Calculated properties

According to r²SCAN+rVV10, a surface O atom (bonded to 2 Sn, and to Ga of the adsorbate; 0.7 Å below the adsorbate-free surface's top heavy atom) beside the adsorbed product of the step O-H* + GaMe3 → O-GaMe2* + CH4 on hydroxylated rutile SnO2(110), with 4.7 terminal OH and 4.7 bridging OH per nm² (coverage 0.78 per nm²) (remark: the product may have lower forms) has a shortest bond length O-Sn of 2.05 Å, a longest bond length O-Sn of 2.06 Å and a bond length O-Ga (to the adsorbate) of 1.95 Å.